Computed values

Task: estimate the transition-state theory on optB88-vdW//r2SCAN+rVV10 (no better than guessing on published processes) result for the initial uptake of methoxo(methyl)bis(methylcyclopentadienyl)hafnium with no inhibitor on bare cubic TaN(100), distorted versus amorphous SiO2 with 4.1 OH per nm² (precursor at 10 Pa) (remark: r2SCAN+rVV10 missed its lab check on sticking probabilities; first steps on ideal surfaces, not a film's selectivity; one patch of a glass that a learned potential made; the limits are for a further step that takes 1 s or no time; the reference surface relaxed to a lower form; the slab has a lower form; this approach missed its lab check on selectivity; uptake on TaN(100) may be too high).
Answer: lower limit of lg(r_TaN(100)/r_SiO$_{2}$) at 350 °C -2.5 and upper bound on log10(r_TaN(100)/r_SiO$_{2}$) at 350 °C 0.1